Simulation summary

r2SCAN predicts that Cd3Ni2Tm2 (Cmmm, no. 65) (remark: 4f moments left out) has a magnetic moment of 0.00 μB/atom.

r2SCAN gives Cu2GeTeS2 (Imm2) a theoretical density of 5.19 g/cm^3, a decomposition energy ΔEd (compound minus competing phases) of 25 meV per atom and an atomization energy per atom of 3.61 eV/atom.

PBEsol+DMFT at 600 K with U = 5.6 eV, J = 0.5 eV and a fixed double counting, paramagnetic predicts that Co6Fe5Si (Immm, no. 71) (u: 5.6, j: 0.5, double counting: fixed, bands: pbesol, kelvin: 600) has a DMFT spectral gap in the paramagnetic state of 0.0 eV, a largest screened local moment along one axis from paramagnetic DMFT of 1.68 μB and a maximum instantaneous local moment along a single axis (DMFT) of 2.21 μB.

r2SCAN predicts that the (10-1) surface of HfZr3Se6 (C2/m) has a vacuum work function of 4.00 eV.

r2SCAN predicts that Th6Mn23 (Fm-3m) has a magnetic moment of 1.02 μB/atom.

PBEsol gives LaFeSi (P4/nmm) an average volume per atom of 19.2 Å³ per atom.

r2SCAN+U gives AlVO3 (R3c) a calculated E_gap of 1.40 eV.

r2SCAN predicts that C3Hf4O (Cmmm, no. 65) has an elastic shear modulus of 179 GPa and a Young's modulus of elasticity of 430 GPa.